Calculated properties

| Compound | System | Functional | Remark | Energy relative to 0.5 rock-salt MgO + 0.5 rock-salt CaO [meV per formula unit] |
|---|---|---|---|---|
| periodic (111) heterostructure of alternating B1-phase MgO and CaO layers | 1/1 cation-layer stacking, stress-free | r2SCAN+rVV10 | not checked against measurements | 188.6 |